Cs2CaCdI6 (P-3m1), (10-10) surface, 21.4 Å film
functional: hybrid DFT (HSE06)
surface energy: 0.05 J/m2

Mg5Ni (P4/mmm), (110) surface, 4.4 Å film
functional: DFT (r2SCAN)
surface energy: 0.91 J/m2

LaTaGe(1 0 0) surface (P4/nmm, tetragonal), t_film = 10.1 Å
functional: hybrid DFT (HSE06)
remark: doubtful: it includes the strain energy of another functional's geometry
surface energy: 1.60 J/m2

SrAu6Ge(11-20) surface (R-3m, rhombohedral), t_film = 6.9 Å
functional: DFT-PBEsol
surface energy: 0.83 J/m2